Simulation summary

Within BEEF-vdW, a neutral O vacancy in WTlOBr4 in C2/m (28-atom cell) is found to have an electronic DOS in a window of about ±0.4 eV centered on the Fermi energy of 0.601 states/eV per atom.